CuAuBe2 (Fm-3m), (331) surface by r²SCAN -> work function 4.77 eV
GaZn2Nb(001) (Cmcm, orthorhombic) by r²SCAN -> work function 4.55 eV
ThReCo (Imma), (103) surface by r²SCAN -> work function 3.57 eV
HgAgPd2(110) (P4/mmm, tetragonal) by r²SCAN -> work function 4.65 eV
CuSb2(100) (Fm-3m, cubic) by r2SCAN+rVV10 -> work function 4.27 eV
Li8Sb(01-11) (P-3m1, trigonal) by r²SCAN -> work function 2.76 eV
AuCuZr2Hf2(102) (P4/mmm, tetragonal) by r²SCAN -> work function 3.90 eV
MoW5(112) (Cmmm, orthorhombic) by r2SCAN+rVV10 -> work function 4.72 eV
IrSc2O6(110) (P4_2/mnm, tetragonal) by r²SCAN -> work function 6.49 eV
Mn3Fe3Si2 (R3m), (11-20) surface by r²SCAN -> work function 4.52 eV
Al2Pt2Ca(105) (I4/mmm, tetragonal) by r²SCAN -> work function 3.63 eV
Bi2Sb(01-12) (P-3m1, trigonal) by r2SCAN+rVV10 -> work function 4.16 eV